{"compound": "monoclinic MoReS2Te2", "space_group": "Pm", "method": "PBE+D3(BJ)", "minimum distance from Re to its nearest neighbors [angstrom]": 2.340, "largest Re–ligand distance in the first coordination shell [angstrom]": 2.856}